{"compound": "TaP", "space_group": "Fm-3m", "method": "DFT (r2SCAN)", "ρ [g/cm³]": 10.96, "average nearest-neighbor distance ⟨d_NN⟩ [Å]": 2.523, "a [Å]": 5.046, "shortest Ta nearest-neighbor distance [Å]": 2.523, "experimental value": "TaP (NbAs type, I41md): density 10.9 g/cm³"}
{"compound": "tetragonal perovskite lead titanate", "method": "DFT (r2SCAN)", "ρ [g/cm³]": 7.713, "average nearest-neighbor distance ⟨d_NN⟩ [Å]": 1.994, "a [Å]": 3.867, "unit-cell parameter c [Å]": 4.364, "average Pb-site bond length (8 nearest neighbors) [Å]": 2.649, "experimental value": "density 7.94 g/cm³ (tetragonal, calculated from crystal structure), a = 3.904, c = 4.152 Å (tetragonal perovskite, 300 K)"}